First-principles data

formula	symmetry	case	theory	electronic DOS in a window of about ±0.4 eV centered on the Fermi energy [states/eV per atom]
D022 Al3V	-	substitutional As impurity at the vanadium site (As_V), 1 out of 9	HSE06	0.206
orthorhombic PtSi	Pnma, #62	substitutional W impurity at the Pt site (W_Pt), 1 out of 16	HSE06	0.188